Calculated properties

| crystal | symmetry | system | method | electron mobility along the highest-mobility axis (full matrix elements) [cm2/V·s] | basal-plane electron mobility (tetragonal, trigonal or hexagonal crystal) [cm2/V·s] | μe ∥ c in a uniaxial crystal [cm2/V·s] | n-type weighted mobility μn(md*/m0)^(3/2) [cm2/V·s] | momentum relaxation time τm of electrons [fs] | magnitude of the Seebeck coefficient at an electron concentration of 10¹⁸ cm⁻³ in that model [μV K⁻¹] |
|---|---|---|---|---|---|---|---|---|---|
| KNbTe2 | P63/mmc | carriers: electrons | PBEsol, with HSE06's band energies | 110 | 66 | 110 | 370 | 32 | 570 |
| rutile germania | P42/mnm | carriers: electrons | PBEsol, with HSE06's band energies | 500 | 360 | 500 | 59 | 65 | 280 |